Calculations on Ag1 W3 (space group Fm-3m) with EAM (force field) (remark: doubtful: the cell and its end members may not have kept one structure) yield an alloy formation energy referenced to the Im-3m phases of tungsten and silver of 477.8 meV/atom.
With vdW-DF-cx, we obtain for Ag3 W1 (space group Fm-3m) (remark: doubtful: the cell and its end members may not have kept one structure) an alloy formation energy referenced to the Im-3m phases of tungsten and silver of 820.3 meV/atom.